the reaction Sc(C2H5)Br2* → ScBr2* + C2H5* on Al/Sc-terminated Al3Sc(111); harmonic transition-state theory on rev-vdW-DF2 (remark: this method missed its lab check on barriers); decadic logarithm of the forward rate coefficient in s⁻¹ at 200 °C 7.2; decadic logarithm of the forward rate coefficient in s⁻¹ at 300 °C 8.2; decadic logarithm of the forward rate coefficient in s⁻¹ at 400 °C 8.9; log10 of the reverse rate constant in s⁻¹ at 300 °C, per site at unit coverages 9.9
the reaction SiBr3CH3* → SiBr3* + CH3* on Si-terminated tetragonal WSi2(112); harmonic transition-state theory on RPBE//rev-vdW-DF2 (remark: the reactant is unbound in this method, so this means little); decadic logarithm of the forward rate coefficient in s⁻¹ at 200 °C -3.3; decadic logarithm of the forward rate coefficient in s⁻¹ at 300 °C -0.4; decadic logarithm of the forward rate coefficient in s⁻¹ at 400 °C 1.7
*SiF3N(CH3)2 → *SiF2N(CH3)2 + *F on TaSi2(10-12) (Si-terminated); harmonic transition-state theory on rev-vdW-DF2 (remark: this method missed its lab check on barriers; DFT didn't follow the whole path); decadic logarithm of the forward rate coefficient in s⁻¹ at 200 °C 5.9; decadic logarithm of the forward rate coefficient in s⁻¹ at 300 °C 6.8; decadic logarithm of the forward rate coefficient in s⁻¹ at 400 °C 7.5; log10 of the reverse rate constant in s⁻¹ at 300 °C, per site at unit coverages 0.8; log10 of the fraction of gas-phase collisions with the surface that lead to reaction at 300 °C -5.9
the reaction Ru(dmbd)(CO)2* → Ru(CO)2* + dmbd* on Ru/Si-terminated CsCl-type RuSi(110), dmbd: 2,3-dimethylbutadiene; harmonic transition-state theory on r²SCAN+rVV10//rev-vdW-DF2 (remark: the same calculation in rev-vdW-DF2 missed its lab check on barriers; the saddle has no imaginary mode on a rigid slab); decadic logarithm of the forward rate coefficient in s⁻¹ at 200 °C 1.2; decadic logarithm of the forward rate coefficient in s⁻¹ at 300 °C 3.3; decadic logarithm of the forward rate coefficient in s⁻¹ at 400 °C 4.7; log10 of the reverse rate constant in s⁻¹ at 300 °C, per site at unit coverages 3.7
surface reaction SiH3N(C(CH3)(NCH(CH3)2))(CH(CH3)2)(ads) → iPr-amd(ads) + SiH3(ads) on CoSi2(111) with Si termination, iPr-amd: N,N'-diisopropylacetamidinate; harmonic transition-state theory on r²SCAN+rVV10//rev-vdW-DF2 (remark: the same calculation in rev-vdW-DF2 missed its lab check on barriers); decadic logarithm of the forward rate coefficient in s⁻¹ at 200 °C 4.4; decadic logarithm of the forward rate coefficient in s⁻¹ at 300 °C 5.9; decadic logarithm of the forward rate coefficient in s⁻¹ at 400 °C 6.9; log10 of the reverse rate constant in s⁻¹ at 300 °C, per site at unit coverages -6.6; log10 of the fraction of gas-phase collisions with the surface that lead to reaction at 300 °C -4.0
reaction Ni(Me-amd)2* + H* → Ni(Me-amd)* + HMe-amd* on Ni-terminated δ-Ni2Si(100) (axes b < a < c), HMe-amd: N,N'-dimethylacetamidine, Me-amd: N,N'-dimethylacetamidinate; harmonic transition-state theory on rev-vdW-DF2 (remark: this method missed its lab check on barriers; the saddle is only one stage's, and another may be higher; the barrier may be far too high, as the path may not begin at the reactant's lowest pose; DFT didn't follow the whole path); log₁₀(k_1/s⁻¹), forward step, per site with θ = 1 for each adsorbed reactant, T = 200 °C 4.0; log₁₀(k_1/s⁻¹), forward step, per site with θ = 1 for each adsorbed reactant, T = 300 °C 5.6; log₁₀(k_1/s⁻¹), forward step, per site with θ = 1 for each adsorbed reactant, T = 400 °C 6.8; log10 of the reverse rate constant in s⁻¹ at 300 °C, per site at unit coverages 3.7
N2* → 2 N* on F-precovered Ir(111) (13.6 F/nm²), 1.03 nm² surface supercell; harmonic transition-state theory on RPBE//rev-vdW-DF2 (remark: the barrier may be too high, as the path starts above the reactants' lowest state); decadic logarithm of the forward rate coefficient in s⁻¹ at 200 °C -28.8; decadic logarithm of the forward rate coefficient in s⁻¹ at 300 °C -21.6; decadic logarithm of the forward rate coefficient in s⁻¹ at 400 °C -16.5; log10 of the reverse rate constant in s⁻¹ at 300 °C, per site at unit coverages 6.3; common logarithm of the reaction probability per surface collision from the gas phase at 300 °C, layer blocking not included -35.5
NH* + O* → OH* + N* on Mo5Si3 (110), Si-terminated surface; harmonic transition-state theory on RPBE//rev-vdW-DF2; log₁₀(k_1/s⁻¹), forward step, per site with θ = 1 for each adsorbed reactant, T = 200 °C -5.4; log₁₀(k_1/s⁻¹), forward step, per site with θ = 1 for each adsorbed reactant, T = 300 °C -2.2; log₁₀(k_1/s⁻¹), forward step, per site with θ = 1 for each adsorbed reactant, T = 400 °C 0.2; log10 of the reverse rate constant in s⁻¹ at 300 °C, per site at unit coverages 4.6